First-principles data

a-In-Zn-O (cation ratio In:Zn = 1:5), O atom (bonded to 1 In and 3 Zn at 1.90 to 2.22 Å), quenched sample no. 1, free of defects / r²SCAN with semicore states (remark: such values missed their lab check; a learned potential made the glass; the sign means little, as η is near 1) / ¹⁷O quadrupole coupling C_Q (eQV_zz/h) 2.91 MHz
amorphous InGaZnO4, O atom (bonded to 3 Ga; 3.03 Å from the defect) at interstitial H (charge -1; as H on metal; nearest metals Ga at 1.6 Å, Zn at 1.7 Å, In at 2.9 Å, Zn at 3.0 Å and Zn at 3.5 Å) / LAK on r²SCAN geometries (remark: such values missed their lab check; a learned potential made the glass; usually not the lowest form at this charge; includes a lasting rearrangement of the glass) / ¹⁷O quadrupole coupling C_Q (eQV_zz/h) 4.51 MHz
non-crystalline In–Ga–Zn oxide with [In]:[Ga]:[Zn] = 3:1:2, O atom (bonded to 3 In; to 4 In without the defect; 3.44 Å from the defect) at interstitial H (charge -1; as a hydroxyl; nearest metals Zn at 2.5 Å, Ga at 2.6 Å, Zn at 2.6 Å, Zn at 2.6 Å and In at 2.7 Å) / r2SCAN (remark: such values missed their lab check; a learned potential made the glass; it may ionize in a larger cell; metals trap two of the electrons, and in HSE06 such forms are almost never as stable as charge +1; includes a lasting rearrangement of the glass; the sign means little, as η is near 1) / ¹⁷O quadrupole coupling C_Q (eQV_zz/h) 3.33 MHz / quadrupole asymmetry parameter η 0.97
a-Ga<sub>2</sub>O<sub>3</sub>, O atom (bonded to 3 Ga at 1.85 to 1.94 Å), quenched sample no. 3, free of defects / LAK on r²SCAN geometries (remark: such values missed their lab check; a learned potential made the glass) / ¹⁷O quadrupole coupling C_Q (eQV_zz/h) 4.48 MHz
amorphous In-Ga-Zn oxide (In:Ga:Zn = 3:1:1), O atom (bonded to 2 In and 1 Ga; 2.79 Å from the defect) at an O vacancy holding one H (charge +1; as H on metal; the missing O was bonded to 3 In and 1 Ga; nearest metals Ga at 2.0 Å, In at 2.3 Å, In at 2.4 Å, In at 2.5 Å and In at 2.9 Å) / HSE06 on r²SCAN geometries (remark: such values missed their lab check; a learned potential made the glass) / ¹⁷O quadrupole coupling C_Q (eQV_zz/h) 4.60 MHz
non-crystalline In–Ga–Zn oxide with [In]:[Ga]:[Zn] = 1:2:1, O atom (bonded to 3 In and 1 Ga; 3.91 Å from the defect) at interstitial H (charge -1; as a hydroxyl; nearest metals Ga at 2.4 Å, In at 2.5 Å, Ga at 3.0 Å, In at 3.3 Å and Ga at 3.3 Å) / LAK on r²SCAN geometries (remark: such values missed their lab check; a learned potential made the glass; metals trap two of the electrons, and in HSE06 such forms are almost never as stable as charge +1; includes a lasting rearrangement of the glass) / ¹⁷O quadrupole coupling C_Q (eQV_zz/h) 3.67 MHz
non-crystalline In–Ga–Zn oxide with [In]:[Ga]:[Zn] = 2:3:1, O atom (bonded to 2 In and 1 Ga; 2.90 Å from the defect) at an O vacancy (charge +2; the missing O was bonded to 1 In, 1 Ga and 1 Zn; nearest metals In at 2.8 Å, Zn at 2.9 Å, Ga at 3.1 Å, In at 3.3 Å and Ga at 3.5 Å) / r2SCAN (remark: such values missed their lab check; a learned potential made the glass; includes a lasting rearrangement of the glass) / ¹⁷O quadrupole coupling C_Q (eQV_zz/h) 5.10 MHz / quadrupole asymmetry parameter η 0.72
non-crystalline In–Ga–Zn oxide with [In]:[Ga]:[Zn] = 4:2:3, O atom (bonded to 1 In, 1 Ga and 1 Zn; 3.14 Å from the defect) at an O vacancy (charge +2; the missing O was bonded to 1 In, 1 Ga and 2 Zn; nearest metals Zn at 2.1 Å, In at 2.5 Å, Ga at 2.6 Å, Zn at 2.7 Å and Zn at 3.5 Å) / HSE06 on r²SCAN geometries (remark: such values missed their lab check; a learned potential made the glass; includes a lasting rearrangement of the glass) / ¹⁷O quadrupole coupling C_Q (eQV_zz/h) 6.27 MHz